Calculated properties

1. gaseous Si(NH2)(NMe2)3⁺, doublet, cation of: aminotris(dimethylamino)silane: ωB97X-D3(BJ) shortest Si-N distance (center to ligand) 1.676 Å, longest Si-N distance (center to ligand) 1.756 Å, smallest N-Si-N angle 94 degrees, largest N-Si-N angle 116 degrees
2. Si–C bond cleavage by HF in the low-k organosilicate cluster model Si(CH3)2(OH)-CH3 in aqueous solution, microsolvated by 3 extra waters, 1 mol/L etchant, direct reaction without forming an adduct, not the most favorable path found: ωB97M-V/SMD//B3LYP-D4 (remark: this method missed its lab check) Gibbs energy barrier at 25 °C (largest rise from the reactants or any minimum reached first) 175.5 kJ/mol